DFT results

Magnesium on the aluminum site next to yttrium on the aluminum site (Mg_Al–Y_Al) in α-Al₂O₃ (R3̄c, no. 167) (ground-state structure at each charge state q) was studied in HSEsol (remark: not checked against measurements), where its min eig(P_ij), elastic dipole tensor, q = -1, E_F − E_VBM = 0 (positive for expansion) equals 17.5 eV, its elastic dipole P_mid (intermediate eigenvalue, positive for outward expansion of the crystal), charge -1, E_F = VBM equals 33.9 eV and its largest principal value of the elastic dipole tensor in charge state -1 with the Fermi level at the VBM (positive for lattice expansion) equals 36.9 eV. Scandium on the silicon site next to interstitial oxygen (Sc_Si–Oᵢ) in 4H-SiC (ground-state structure at each charge state q) was studied in DFT-r2SCAN (remark: not checked against measurements), where its min eig(P_ij), elastic dipole tensor, q = -1, E_F − E_VBM = 0 (positive for expansion) equals 14.6 eV, its elastic dipole P_mid (intermediate eigenvalue, positive for outward expansion of the crystal), charge -1, E_F = VBM equals 23.2 eV and its largest principal value of the elastic dipole tensor in charge state -1 with the Fermi level at the VBM (positive for lattice expansion) equals 44.0 eV. Magnesium on the hafnium site next to scandium on the hafnium site (Mg_Hf–Sc_Hf) in monoclinic HfO₂ (ground-state structure at each charge state q) was studied in DD-r²SCAN (remark: the pair may not be bound; not checked against measurements), where its min eig(P_ij), elastic dipole tensor, q = -3, E_F − E_VBM = 0 (positive for expansion) equals -2.5 eV, its elastic dipole P_mid (intermediate eigenvalue, positive for outward expansion of the crystal), charge -3, E_F = VBM equals 2.1 eV and its largest principal value of the elastic dipole tensor in charge state -3 with the Fermi level at the VBM (positive for lattice expansion) equals 13.8 eV.